Computed values

- WSiC2 (space group P3m1, trigonal): PBEsol lattice constant a 3.093 Å, lattice constant c 11.09 Å